DFT results

orthorhombic zinc monoarsenide, -1.2% uniaxial deformation along [010] by PBE → maximum distance from As to its first-shell neighbors 2.717 Å, average transverse strain 0.334 %
ordered Ga0.25Al0.75Sb0.5As0.5 (Pm, monoclinic), +2% uniaxial deformation along [010] by r2SCAN → maximum distance from As to its first-shell neighbors 2.529 Å, average transverse strain -0.458 %
RuAs4 (P21/c, monoclinic), +1% biaxial strain parallel to (100) by PBE → maximum distance from As to its first-shell neighbors 2.616 Å, strain perpendicular to the (100) plane -0.857 %
In2AlAs2Sb (Imm2, orthorhombic) by LDA → maximum distance from As to its first-shell neighbors 2.628 Å
ScVGaAs (Pmn21, orthorhombic), pressure: 8 GPa by PBEsol → maximum distance from As to its first-shell neighbors 3.164 Å, relative change in volume ΔV/V0 -5.600 %
ordered AlP0.75As0.25 (Cm, monoclinic), -3.6% uniaxial deformation along [010] by r2SCAN → maximum distance from As to its first-shell neighbors 2.442 Å, average transverse strain 0.865 %
ordered AlAs0.75Sb0.25 (Cm, monoclinic), +0.5% biaxial strain parallel to (010) by PBE → maximum distance from As to its first-shell neighbors 2.534 Å, strain perpendicular to the (010) plane -0.286 %
In3GaN3As (Pm, monoclinic), -1.2% uniaxial deformation along [100] by r2SCAN → maximum distance from As to its first-shell neighbors 2.503 Å, average transverse strain 0.378 %
Sn6As3I2Cl (C2/m, monoclinic), pressure: 1 GPa by PBE → maximum distance from As to its first-shell neighbors 2.949 Å, relative change in volume ΔV/V0 -2.586 %
AsSI (arsenic sulfoiodide) (Pnma, orthorhombic), +2% biaxial strain parallel to (001) by r²SCAN+D3(BJ) → maximum distance from As to its first-shell neighbors 2.573 Å, strain perpendicular to the (001) plane -1.262 %
TlInAsBr (Fmmm, orthorhombic) by PBEsol → maximum distance from As to its first-shell neighbors 2.648 Å
ordered In0.5Al0.5As0.5Sb0.5 (Pmm2, orthorhombic), +1.5% biaxial strain parallel to (100) by PBE → maximum distance from As to its first-shell neighbors 2.708 Å, strain perpendicular to the (100) plane -0.916 %
AlB5As6 (Amm2, orthorhombic), pressure: 0.5 GPa by PBE+D3(BJ) → maximum distance from As to its first-shell neighbors 2.035 Å, relative change in volume ΔV/V0 -1.895 %
TiPdAlAs (Pmn21, orthorhombic), -0.8% uniaxial deformation along [010] by PBE → maximum distance from As to its first-shell neighbors 2.819 Å, average transverse strain 0.263 %
ordered GaP0.25As0.75 (Pm, monoclinic), pressure: 2 GPa by PBEsol → maximum distance from As to its first-shell neighbors 2.439 Å, relative change in volume ΔV/V0 -2.545 %
OsRuAs4 (P2/m), +1.5% uniaxial strain along [001] by PBE → maximum distance from As to its first-shell neighbors 2.532 Å, average transverse strain -0.257 %